orthorhombic Zr2NbVC2N2 in Pmm2 (1/1 superlattice) was studied in HSE03+SOC, where its computed E_gap equals 0.00 eV.